Q: What does r²SCAN+rVV10 give for Cl2 Cr1 F1 (space group Immm) (+1% biaxial strain in the (001) plane)?
A: The magnetization M is 0.75 μ_B/atom.

Task: estimate the MACE-MPA-0 (machine-learned potential) result for Mg1 Te3 Zn2 (space group P-3m1).
Answer: mean atomic volume 24.8 Å³/atom